dissociative electron attachment to gas-phase Ge(SH)₄ forming SH⁻ and Ge(SH)₃ was studied in PBE0-D3(BJ)//ωB97X-D3(BJ) (remark: not checked against measurements), where its thermochemical threshold energy at 0 K equals 0.83 eV.

The etch reaction HfO2(s) + 4 CH3SH(g) → Hf(SCH3)4(g) + 2 H2O(g) of crystalline HfO₂ (space group P21/c) was studied in RPBE//r2SCAN+rVV10 (remark: only r2SCAN+rVV10 has a lab check's verdict), where its overall reaction energy per atom removed equals 2.56 eV.

(benzene)(1,3-cyclohexadiene)ruthenium adsorbed on a full inhibitor layer of (dimethylamino)trimethylsilane (bound by SiMe3(NMe2) → SiC5H14N* + ½ H2; 1.9 per nm²), less one molecule per cell, on bare Ru(0001) surface (A = 1.57 nm² per cell) was studied in transition-state theory on optB88-vdW//r2SCAN+rVV10 (remark: not checked against measurements; with estimated vibrations), where its Arrhenius activation energy of molecular desorption (250 °C) equals 1.90 eV, its log10 of the rate constant of molecular desorption in s⁻¹ (150 °C) equals -4.5, its log10 of the rate constant of molecular desorption in s⁻¹ (250 °C) equals -0.2 and its log10 of the rate constant of molecular desorption in s⁻¹ (350 °C) equals 2.7.

MoCl5 adsorbed on a full inhibitor layer of hexafluoroacetylacetone (enol) (bound by Hhfac → C5HO2F6* + ½ H2; 2.0 per nm²) on bare W(110) surface (A = 1.48 nm² per cell) was studied in r2SCAN+rVV10, where its shortest distance from the molecule's Cl to the surface's W equals 2.50 Å, its shortest distance from the molecule's Mo to the surface's W equals 2.63 Å, its height of the precursor's Mo above the undisturbed layer's top heavy atom equals -2.1 Å and its net Bader charge of the adsorbed molecule equals -1.57 e.

Within HSE06 (relaxed in HSE06) + transition-state theory with r2SCAN prefactors, O vacancy in amorphous In–Ga–Zn–O with a cation ratio In:Ga:Zn of 1:2:1 (number of atoms: 171, sample index: 1) (remark: a learned potential made the glass; not checked against measurements) is found to have a log10 of the defect's diffusivity in cm²/s (at 100 °C, Fermi level at the conduction band minimum, with trapping at charge 0) of -21.7, a log10 of the defect's diffusivity in cm²/s (at 200 °C, Fermi level at the conduction band minimum, with trapping at charge 0) of -17.2, a log10 of the defect's diffusivity in cm²/s (at 300 °C, Fermi level at the conduction band minimum, with trapping at charge 0) of -14.3 and a log10 of the defect's diffusivity in cm²/s (at 400 °C, Fermi level at the conduction band minimum, with trapping at charge 0) of -12.2.

Within r2SCAN+rVV10, Ca and Nb co-doped wurtzite GaN (16.7% and 8.33% of cation sites, respectively) (unstressed, disorder represented by a single Ga₃₆Ca₈Nb₄N₄₈ quasirandom cell) is found to have a volume per cation site of 24.91 Å³, a c/a ratio of 1.598 and a mean internal parameter u of 0.3814.

Within ωB97X-D3(BJ), gaseous CuCl(py) (name: chloro(pyridine)copper) is found to have a Hirshfeld charge on the Cu atom of 0.25 e, a Hirshfeld charge on the Cl atom of -0.48 e and a Hirshfeld charge on the pyridine ligand of 0.23 e.

2H-MoS₂ (monolayer, free-standing), defect: OH_S was studied in HSE (remark: the spin is unsure; such sites, shapes and spins missed their lab check), where its net spin moment (charge -1) equals 2 μB.

An In atom (with a share of the trapped electrons; neighbours O at 2.15, 2.21, 2.21 and 2.25 Å; nearest metal In at 3.01 Å; 1.31 Å from the defect) at an O vacancy (charge 0; the missing O was bonded to 3 In; nearest metals In at 1.3 Å, In at 1.9 Å, In at 2.6 Å, In at 3.6 Å and Zn at 3.8 Å) in amorphous multicomponent oxide with In, Ga and Zn cations in a mole ratio of 3:1:2 was studied in r²SCAN (remark: a learned potential made the glass), where its gain of s electrons in the atom's sphere (relative to the same atom without the defect) equals 0.13.

an O vacancy near the Al₂O₃-on-Si(001) interface after F addition to the defect (0.2 Å into the amorphous Al2O3 from interface 1, the upper (001) face of Si against Al2O3) was studied in HSE (remark: one site in one model), where its net spin moment (charge state -1) equals 0.00 μB, its length of the F atom's shortest bond, to Al (charge state -1) equals 1.782 Å and its intrinsic atomic orbital (IAO) charge of the F atom (charge state -1) equals -0.58 e.

Within GGA-PBEsol, a 6-atom Ni cluster on monolayer WSe2 (unreacted with the surface) (remark: the same calculation in r2SCAN+rVV10 missed its lab check; the flat form isn't level) is found to have an energy of the heaped or upright form less the flat-lying form of -0.71 eV.

Within optB86b-vdW, an antiparallel HfS₂ homobilayer with the stacking sequence AbC CbA (vertical pressure Pz = 8 GPa, site labels in bottom-up order, uppercase anions) (remark: not checked against measurements; sensitive to the choice of valence shells) is found to have an energy (enthalpy) relative to AbC AcB stacking of 302.22 meV per unit cell and an interlayer spacing between the facing atomic planes of 2.922 Å.

a free-standing (110) film of 8 cation layers cut from polar orthorhombic (Pca21) ZrO2 (polar axis c, with 5 H2O taken up on each face per 37 Å² cell) was studied in r2SCAN+rVV10 (remark: not checked against measurements), where its spacing between cation layers 1 and 2 (counted from the surface, mean of both faces) equals 1.630 Å, its spacing between cation layers 2 and 3 (counted from the surface, mean of both faces) equals 2.031 Å, its spacing between cation layers 3 and 4 (counted from the surface, mean of both faces) equals 1.623 Å and its spacing between cation layers 4 and 5 (counted from the surface, mean of both faces) equals 2.037 Å.

Within harmonic transition-state theory on RPBE//rev-vdW-DF2, the formation of Mo(NH₂)F₃* and HF* from Mo(NH₂)(HF)F₃* on the Mo/N-terminated (001) facet of β-phase Mo₂N (remark: a lower minimum than the products' lies just after the saddle) is found to have a log10 of the backward rate constant in s⁻¹ (300 °C, per site at unit coverages) of 12.4.

near-interface oxygen vacancy in a-HfO₂/a-InGaZnO₄ (0.8 Å into the amorphous InGaZnO4 from interface 1, total charge +1, reaction: H in the O vacancy → the vacancy + H on a nearby anion) was studied in r²SCAN (remark: one path at one site in one model; may include a change elsewhere in the stack; only H's modes are counted; not checked against measurements), where its zero-point correction to the forward barrier (with hydrogen) equals -0.067 eV, its zero-point correction to the forward barrier (with deuterium) equals -0.048 eV, its zero-point correction to the reverse barrier (with hydrogen) equals -0.185 eV, its zero-point correction to the reverse barrier (with deuterium) equals -0.131 eV, its zero-point correction to the reaction energy (with hydrogen) equals 0.118 eV and its zero-point correction to the reaction energy (with deuterium) equals 0.083 eV.

Within HSE, the (V_C + V_Si) complex in 3C-silicon carbide (3C polytype, charge 0, spin 1, about C3v symmetry, nucleus: C with 4 Si at 1.88 to 1.91 Å, 2.98 Å from the atom with the most spin, mean of 6 alike) is found to have a principal ¹³C hyperfine value (smallest in size) of 4.70 MHz, a principal ¹³C hyperfine value (middle in size) of 4.74 MHz, a principal ¹³C hyperfine value (largest in size) of 9.61 MHz and a core-polarization part of the isotropic ¹³C hyperfine coupling of -1.56 MHz.

Within HSE06 on r2SCAN geometries, a Zn atom (bonded to 4 O at 1.94 to 1.99 Å) in a-InZnO (In:Zn = 1:3) (quenched structure 3, no defects) (remark: such values missed their lab check; a learned potential made the glass; the sign means little, as η is near 1) is found to have a quadrupole coupling C_Q of ⁶⁷Zn of 14.4 MHz.

gaseous ZrCl2(OMe) (name: dichloro(methoxo)zirconium) was studied in binary-encounter-Bethe (BEB) theory on Hartree-Fock orbitals with an ωB97M-V threshold (remark: not checked against measurements; Hartree-Fock's electronic state may differ from DFT's), where its electron-impact ionization rate coefficient (Maxwellian electrons, kT = 2 eV) equals 5.1e-16 m³/s, its electron-impact ionization rate coefficient (Maxwellian electrons, kT = 3 eV) equals 3.4e-15 m³/s, its electron-impact ionization rate coefficient (Maxwellian electrons, kT = 5 eV) equals 2e-14 m³/s and its electron-impact ionization rate coefficient (Maxwellian electrons, kT = 10 eV) equals 1e-13 m³/s.

Within transition-state theory on r2SCAN+rVV10, one Ne atom on free-standing monolayer 1H-MoS2 with one S vacancy in the upper face (remark: not checked against measurements; rough, by a factor of ten or more; no tunnelling) is found to have a log10 of the rate of crossing the barrier through the sheet in s⁻¹ (per opening, from the gas at 1 bar, 25 °C) of -132.0, a log10 of the prefactor for crossing the barrier through the sheet in s⁻¹ (per opening, from the gas at 1 bar, 25 °C) of 5.3, a log10 of the rate of crossing the barrier through the sheet in s⁻¹ (per opening, from the gas at 1 bar, 400 °C) of -55.2 and a log10 of the prefactor for crossing the barrier through the sheet in s⁻¹ (per opening, from the gas at 1 bar, 400 °C) of 5.6.

Within HSE, the (O_N + Si_N) complex in β-silicon nitride (charge-state-specific ground-state geometry) (remark: the supercell may bias an open shell's anisotropy; it may have changed its form; a charge isn't stable at this strain; not checked against measurements) is found to have a transition level above the valence band top at +2% biaxial strain in the (001) plane (0/-1) of 4.254 eV.

Within ωB97M-V//PBE0-D3(BJ), the gas-phase reaction Ge(Me-amd)2 → Ge(Me-amd) + Me-amd (Me-amd: N,N'-dimethylacetamidinato) (remark: not checked against measurements) is found to have a bond dissociation enthalpy at 298 K of 295.8 kJ/mol, a Gibbs energy of reaction at 298 K and 1 bar of 237 kJ/mol, a Gibbs energy of reaction at 500 K and 1 bar of 193 kJ/mol and a Gibbs energy of reaction at 700 K and 1 bar of 149 kJ/mol.

Within r²SCAN, an ordered alloy with Ga on 1 of 4 In sites in InP (space group F-43m) (neutral In3GaP4 cell of symmetry P-43m, in tension along [111], other stresses relaxed) is found to have a true tensile stress (at 1% tensile strain) of 1.23 GPa, a true tensile stress (at 2.5% tensile strain) of 3.03 GPa, a true tensile stress (at 5% tensile strain) of 5.91 GPa, a true tensile stress (at 7.5% tensile strain) of 8.48 GPa, a true tensile stress (at 10% tensile strain) of 10.6 GPa and a true tensile stress (at 12.5% tensile strain) of 12.1 GPa.

Within r2SCAN+rVV10, polar orthorhombic (Pca21) HfO2 with In on 3.12% of the cation sites and Ta on 3.12% of the cation sites (stress-free, one quasi-random Hf30InTaO64 cell, lowest unconstrained path found for polarization reversal in 32 formula units) (remark: not checked against measurements) is found to have a switching barrier of 59.2 meV per formula unit.

gaseous CF3CFCF was studied in ωB97M-V//ωB97X-D3(BJ) (remark: not checked against measurements), where its adiabatic electron affinity equals 2.86 eV.

Within PBE0-D3(BJ), gaseous Zr(CH3O)(MeCp)2(CH3) is found to have a dipole moment of 1.72 D, a HOMO energy of -6.19 eV, a computed HOMO-LUMO gap of 5.75 eV, a zero-point energy of 790.4 kJ/mol and a standard entropy at 298 K of 577 J/(mol K).

Within scalar-relativistic r2SCAN, an isolated pair of neutral S and Pt atoms (lowest electronic state found, head-on collision, by centre-of-mass energy) (remark: not checked against measurements; lacks spin-orbit coupling, which matters here) is found to have a distance of closest approach (at 1 eV) of 1.603 Å, a distance of closest approach (at 3 eV) of 1.556 Å, a distance of closest approach (at 10 eV) of 1.444 Å, a distance of closest approach (at 30 eV) of 1.277 Å and a distance of closest approach (at 100 eV) of 1.047 Å.

Within r2SCAN ΔSCF, the (C_Al + V_Al) complex in alpha-alumina (charge -2, atom: O with 1 C at 1.29 Å and 2 Al at 1.97 to 2.01 Å, 1.3 Å from the defect) (remark: such values missed their lab check) is found to have a core-level O 1s binding-energy shift (relative to the perfect crystal) of 2.07 eV, an initial-state part of the O 1s shift (relative to the perfect crystal) of 1.99 eV and a final-state (screening) part of the O 1s shift (relative to the perfect crystal) of 0.08 eV.

Within ωB97M-V/SMD//B3LYP-D4, the first transition state in the aqueous cleavage of the Ge-H bond of Ge(OH)3-H by F⁻ (3 further explicit waters, etchant at 1 mol/L, associative path; at this point: Ge-F forms) is found to have a Ge-H Wiberg bond order (bond to the leaving group) of 0.87, an intrinsic atomic orbital charge on the central Ge of 1.48 e, an intrinsic atomic orbital charge on the leaving H of -0.12 e and a Ge-F Wiberg bond order (forming bond) of 0.13.

Within HISS, the nitrogen-on-oxygen substitutional defect in InGaZnO₄ (amorphous, 3 K/ps cooling) (on a threefold-coordinated O site with Ga neighbors at 1.89, 1.89 and 1.92 Å in the pristine host) (remark: a learned potential made the glass; not checked against measurements, and a related check on crystals missed; a single hole may be bound too weakly; one site in one model; includes a lasting rearrangement of the glass) is found to have a transition level below conduction band (+1/0) of 0.86 eV, a transition level below conduction band (0/-1) of 1.28 eV, a transition level above valence band (+1/0) of 2.59 eV and a transition level above valence band (0/-1) of 2.17 eV.

oxygen vacancy in amorphous mixed Ga–Zn oxide, metal ratio Ga:Zn = 1:2 (number of atoms: 156, sample index: 7) was studied in HSE06 + transition-state theory with r2SCAN prefactors (remark: a learned potential made the glass; not checked against measurements; corrected for the glass's own relaxation), where its log10 of the defect's diffusivity in cm²/s (charge +2, at 100 °C) equals -20.4, its log10 of the defect's diffusivity in cm²/s (charge +2, at 200 °C) equals -16.1, its log10 of the defect's diffusivity in cm²/s (charge +2, at 300 °C) equals -13.4 and its log10 of the defect's diffusivity in cm²/s (charge +2, at 400 °C) equals -11.5.

Within DFT-LDA, Li and Ga co-doped wurtzite ZnO (25% and 25% of cation sites, respectively) (unstressed, disorder represented by a single Zn₂₄Li₁₂Ga₁₂O₄₈ quasirandom cell) (remark: the same calculation in r2SCAN+rVV10 missed its lab check) is found to have an optical permittivity perpendicular to c of 4.27 and an optical permittivity along c of 4.36.

Pca2₁ ZrO₂ with 18.8% Sm on cation sites, compensated by vacancies on 4.69% of O sites (zero stress, single Zr₂₆Sm₆O₆₁ SQS, single domain, axis 1 ∥ long axis, axis 3 ∥ P (fluorite reference)) was studied in r2SCAN+rVV10 (remark: not checked against measurements; the polar phase is strongly distorted), where its piezoelectric constant d33 equals 0.7 pm/V, its piezoelectric constant d31 equals 1.6 pm/V, its piezoelectric constant d32 equals -2.3 pm/V, its piezoelectric constant d15 equals 4.0 pm/V, its piezoelectric constant d24 equals 10.1 pm/V and its piezoelectric constant d33,f of a clamped film (along c) equals 0.18 pm/V.